Within BEEF-vdW, a neutral germanium self-interstitial in Cd4SnGeO8 in C2/m (pure-element reservoirs, 28-atom supercell) (remark: doubtful: it includes the strain energy of another functional's geometry) is found to have an energy of formation of 2.31 eV. Within PBEsol, CsKAl2Te4 in C2 is found to have a calculated energy gap of 1.84 eV.